Simulation summary

At the a dielectric-dependent hybrid + spin-orbit coupling level, K0.5Ag0.5NbO3/SrTiO3 on SrTiO3(001) (remark: this method failed a lab check: barrier for electrons) shows a conduction band offset Ec(second layer) − Ec(first layer) of 0.602 eV. According to HSE06 + spin-orbit coupling, the junction between Ge and In₀.₁₂₅Al₀.₈₇₅P₀.₈₁₂₅Sb₀.₁₈₇₅ (substrate: GaAs(110)) (remark: this method failed a lab check: barrier for electrons) has a conduction band offset Ec(second layer) − Ec(first layer) of -0.0663 eV. According to r²SCAN+rVV10, Fm-3m Ar(100) on R-3 CaPtF6(10-11) has a work per unit area to separate the interface into two free surfaces of 0.109 J/m2, a shortest interfacial contact distance of 3.07 Å and an interface dipole potential step ΔV of -0.208 eV. According to r²SCAN+rVV10 with HSE06 band edges, Fm-3m RbI(110) on R-3c Al2O3(01-12), fit 2 has a valence band offset Ev(film) − Ev(substrate) of 1.54 eV and a conduction band offset Ec(film) − Ec(substrate) of -2.05 eV. According to r²SCAN+rVV10 with HSE06 band edges, Mo(100) on top of BaHBr(001) (remark: this method failed a lab check: a barrier's change between two metals on one substrate) has an n-type barrier height of 0.929 eV and a p-type barrier height of 3.15 eV. According to r²SCAN+rVV10, AcH₂(110) grown on tetragonal PbTiO₃(100) has a shortest interfacial contact distance of 1.95 Å and an interface dipole potential step ΔV of -1.60 eV. According to r2SCAN meta-GGA, ZrNbGe (space group I4/mmm) has a V/N of 18.6 Å³ per atom. At the r²SCAN+rVV10 with HSE06 band edges level, the SiGe(110)/Y₂O₃(110) heterojunction shows a valence band offset Ev(film) − Ev(substrate) of 3.66 eV and a conduction band offset Ec(film) − Ec(substrate) of -1.02 eV.